Computed values

| crystal | system | method | remark | adsorption energy E<sub>ads</sub> (negative = bound) [eV] |
|---|---|---|---|---|
| Rh(EtCp)(cod) adsorbed on Rh(211) precovered with 1.1 (EtCp) per nm² | 1.78 nm² cell, cod: 1,5-cyclooctadiene | rev-vdW-DF2 | this method missed its lab check on clean surfaces; an adsorbate's ring lies on the surface, and has nearly left its metal | -2.64 |